Within optB88-vdW, L12 Pd3V (+0.8% (111) biaxial strain) (remark: not the ground state) is found to have a near-Fermi-level density of states (DOS, window half-width ≈ 0.2 eV) of 1.246 states/eV per atom, a Fermi velocity averaged over the Fermi surface of 2.195 10⁵ m/s, a spin polarisation near the Fermi level of 85.96 %, a highest spin moment of any atom of 1.396 μ_B, a strain energy of 1.933 meV atom⁻¹ and an avg. in-plane stress (+ = tension) of 2.736 GPa.

Ge4Hf3Sb4Zr (space group I4mm, tetragonal) was studied in PET-OMAD-S (machine-learned potential), where its polycrystalline transverse sound velocity equals 2.732 km s⁻¹ and its Debye temperature (elastic) equals 329.8 K.

Within PET-OMat-S (machine-learned potential), Hg5SeTe4 (space group I-4m2, tetragonal) is found to have a bulk elastic modulus of 33 GPa.

CSn7 (space group P-43m, cubic) was studied in AM05+SOC, where its mean atomic volume equals 30 Å³ per atom.

Within HSE06, Ag2Rb2SeTe (space group P-6m2, hexagonal) is found to have a mean atomic volume of 33 Å³ per atom.

LuCoC (space group P42/mmc) was studied in r2SCAN, where its mean atomic volume equals 14 Å³ per atom.

Within r2SCAN, CaSSn2SrTe3 (space group Pm, monoclinic) is found to have a hole eff. mass (directional harmonic avg.) of 0.362 m_e, a maximum zone-centre vibrational frequency of the computational cell of 215.6 cm^-1 and a ΔH_mix relative to SrCaSn2Te4 (P2/m) and SrCaSn2S4 (P2/m) of 23.99 meV atom⁻¹.

AsCd2I (space group I-42d, tetragonal) (under an applied pressure of 3 GPa) was studied in CAM-B3LYP, where its lowest zone-center optical phonon frequency (negative if imaginary) equals 28.44 cm^-1.

BaNi3Zn2 (space group P6/mmm, hexagonal) was studied in HSE06, where its near-Fermi-level density of states (DOS, window half-width ≈ 0.2 eV) equals 0.336 states/eV per atom.

CaN4Sr (space group C2, monoclinic) (uniaxial strain ∥ [010]: +2%) was studied in HSE06, where its lowest zone-center optical phonon frequency (negative if imaginary) equals 128.6 cm^-1.

Within SevenNet-0 (machine-learned potential), Ag5Au3V2 (space group Amm2, orthorhombic) (remark: doubtful: it relaxed to a cell whose proportions differ from the given one's by over 8%) is found to have a mean atomic volume of 17 Å³ per atom.

AuSiAs (space group R3m) (+1.5% uniaxial strain along [11-20]) was studied in r2SCAN, where its theoretical minimum vertical band gap equals 1.536 eV.